Task: estimate the DFT (r2SCAN) result for SrCu2Sn2 in I4/mmm.
Answer: field gradient Vzz (Sr) 0.48 ×10²¹ V/m², field gradient's asymmetry (Sr) 0.00, quadrupole coupling size (Sr) 3.51 MHz, highest NQR line (Sr) 0.585 MHz, field gradient Vzz (Cu) -0.66 ×10²¹ V/m² and field gradient's asymmetry (Cu) 0.00

Task: estimate the DFT (r2SCAN) result for Ga$_{4}$Au$_{3}$CuCa$_{2}$ in P$\bar{4}$m2.
Answer: states at the Fermi level per eV per atom of its element (Ca 3d) 0.41, states at the Fermi level per eV per atom of its element (Cu 3d) 0.12, states at the Fermi level per eV per atom of its element (Au 5d) 0.11, states at the Fermi level per eV per atom of its element (Ga 4s) 0.051 and states at the Fermi level per eV per atom of its element (Ga 4p) 0.53

Task: estimate the DFT (r2SCAN) result for Nb3Ga2N in P4132.
Answer: absorption of a small sphere in water (400 to 700 nm) 12 μm²/μm³ and absorption of a small sphere in water (700 to 1350 nm) 4.7 μm²/μm³

Task: estimate the DFT (r2SCAN) result for ZrHfAmKO$_{6}$ in Cm.
Answer: nearest neighbours (Zr–O) 1.99 Å, nearest neighbours (Hf–O) 2.03 Å, nearest neighbours (Am–O) 2.33 Å and nearest neighbours (K–O) 2.71 Å

Task: estimate the DFT (r2SCAN) result for Ru$_{3}$La$_{2}$Si in R$\bar{3}$m.
Answer: states at the Fermi level per eV per atom of its element (La 5d) 0.18, states at the Fermi level per eV per atom of its element (La 4f) 0.067, states at the Fermi level per eV per atom of its element (Ru 4d) 1.02 and states at the Fermi level per eV per atom of its element (Si 3p) 0.20

Task: estimate the r2SCAN+rVV10 result for C$_{14}$H$_{21}$NO$_{4}$ in P$\bar{1}$.
Answer: bulk modulus 12 GPa

Task: estimate the DFT (r2SCAN) result for Ir$_{2}$VTi in Cmcm.
Answer: field gradient Vzz (Ti) 2.16 ×10²¹ V/m², field gradient's asymmetry (Ti) 0.19, quadrupole coupling size (Ti) 12.9 MHz, highest NQR line (Ti) 2.76 MHz, field gradient Vzz (V) -2.58 ×10²¹ V/m² and field gradient's asymmetry (V) 0.24

Task: estimate the r2SCAN+U+rVV10 result for VPbTlCl$_{6}$ in P312.
Answer: hole mass (in the ab plane) 3.1 m_e and hole mass (along c) 2.1 m_e